Simulation summary

Task: estimate the DFT-r2SCAN result for Sc3Pd2Al9 (space group Immm, #71).
Answer: reflectance (450 nm) 54 %, reflectance (550 nm) 57 %, reflectance (633 nm) 59 % and reflectance (650 nm) 60 %

Task: estimate the r²SCAN+rVV10 result for FrYZnSe3 (space group Cmcm, #63).
Answer: energy above hull 0.0 meV/atom, density 5.60 g/cm³ and formation energy with spin-orbit coupling -1.643 eV/atom

Task: estimate the r²SCAN+rVV10 result for Ba2CaIn2Bi4 (space group C2/m, #12).
Answer: interband ε2 (0.5 eV) 6.4, interband ε2 (0.75 eV) 7.9, interband ε2 (1 eV) 7.7, interband ε2 (1.25 eV) 10, interband ε2 (1.5 eV) 11 and interband ε2 (2 eV) 14

Task: estimate the DFT-r2SCAN result for MgZrZn11 (space group C2/m, #12).
Answer: energy of formation -0.12 eV per atom